formula  symmetry  case  functional  result
intermetallic AuCu7Sn8  P2/m  tin-site bismuth (site 3 of 3), 1/16 substitution  SOGGA  electronic DOS in a window of about ±0.4 eV centered on the Fermi energy 0.343 states/eV per atom
intermetallic YPdBi2  P4/nmm  -  r2SCAN meta-GGA  mean atomic volume 25.4 Å^3/atom
W3Ru  Pm-3n  Zr substituting for W, 1 in 24  HSE03  electronic DOS in a window of about ±0.4 eV centered on the Fermi energy 0.801 states/eV per atom
LaY4GaSe4 (lanthanum yttrium gallium selenide)  Cm  -  r2SCAN meta-GGA  calculated energy band gap 0.00 eV